DFT results

TlCuAlF6 (C2) was studied in r2SCAN+U, where its electrons per atom (filled shells, Al 3p) equals 0.5, its band centre from the valence band top (filled shells, Al 3p) equals -4.34 eV, its electrons per atom (filled shells, F 2p) equals 5.7 and its band centre from the valence band top (filled shells, F 2p) equals -3.31 eV. Within r²SCAN, LaPS (#62) is found to have an electrons per atom (filled shells, La 5d) of 1.9, an electrons per atom (filled shells, La 4f) of 0.2, a band centre from the valence band top (filled shells, La 4f) of -1.99 eV, an electrons per atom (filled shells, P 3p) of 3.5, an electrons per atom (filled shells, S 3p) of 4.7 and a band centre from the valence band top (filled shells, S 3p) of -2.68 eV. Within r2SCAN+rVV10, AlGaAg2Te4 (#82) is found to have an electrons per atom (filled shells, Ag 4d) of 9.9, a band centre from the valence band top (filled shells, Ag 4d) of -3.84 eV, an electrons per atom (filled shells, Ga 4s) of 1.2, a band centre from the valence band top (filled shells, Ga 4s) of -7.27 eV, an electrons per atom (filled shells, Ga 4p) of 1.9 and an electrons per atom (filled shells, Al 3p) of 1.8. Al3GaZn3 (#176) was studied in r²SCAN, where its electrons per atom (filled shells, Zn 3d) equals 10, its band centre from the Fermi level (filled shells, Zn 3d) equals -7.99 eV, its electrons per atom (filled shells, Ga 4s) equals 1.2, its band centre from the Fermi level (filled shells, Ga 4s) equals -5.93 eV, its electrons per atom (filled shells, Ga 4p) equals 2.3 and its band centre from the Fermi level (filled shells, Ga 4p) equals -4.71 eV. Within r2SCAN+U, CdCeTlBr6 (#163) is found to have an electrons per atom (filled shells, Cd 4d) of 10, a band centre from the valence band top (filled shells, Cd 4d) of -8.07 eV, an electrons per atom (filled shells, Br 4p) of 5.5 and a band centre from the valence band top (filled shells, Br 4p) of -2.24 eV. Within r²SCAN, ZrSc2YS4 (#10) is found to have an electrons per atom (filled shells, Y 4d) of 2.3, an electrons per atom (filled shells, Sc 3d) of 2.0, a band centre from the Fermi level (filled shells, Sc 3d) of -3.71 eV, an electrons per atom (filled shells, Zr 4d) of 3.2, a band centre from the Fermi level (filled shells, Zr 4d) of -3.23 eV and an electrons per atom (filled shells, S 3p) of 4.7. La2MgAu3Ga4 (P-4m2) was studied in r²SCAN, where its electrons per atom (filled shells, La 5d) equals 2.1, its band centre from the Fermi level (filled shells, La 5d) equals -2.26 eV, its electrons per atom (filled shells, La 4f) equals 0.2, its band centre from the Fermi level (filled shells, La 4f) equals -1.70 eV, its electrons per atom (filled shells, Au 5d) equals 9.5 and its band centre from the Fermi level (filled shells, Au 5d) equals -5.14 eV. Within r2SCAN+rVV10, Bi2La4AsSe (#10) is found to have an electrons per atom (filled shells, La 5d) of 2.0, an electrons per atom (filled shells, La 4f) of 0.2, a band centre from the Fermi level (filled shells, La 4f) of -1.89 eV, an electrons per atom (filled shells, Bi 6s) of 1.6, a band centre from the Fermi level (filled shells, Bi 6s) of -10.64 eV and an electrons per atom (filled shells, Bi 6p) of 3.7.